Calculated properties

HSE run on Ga2Al2BP5 (#160) finished: energy of formation = -0.42 eV per atom
HSE run on YAgO (P4/nmm) finished: density of states within about 0.2 eV of the Fermi level = 0.128 states/eV per atom, shear modulus (Hill average) = 29.16 GPa, Young's modulus (Hill average) = 76.95 GPa, elastic constant C11 = 126.0 GPa, elastic constant C12 = 69.93 GPa, elastic constant C13 = 38.64 GPa
SCAN run on ThCr2Si2-type LaPd2As2, same cell size and shape as CaPd2As2 finished: density of states within about 0.2 eV of the Fermi level = 0.297 states/eV per atom
GGA-PBEsol run on CdHg2S2Se (#5) (remark: without LO-TO splitting) finished: top optical phonon = 321 cm⁻¹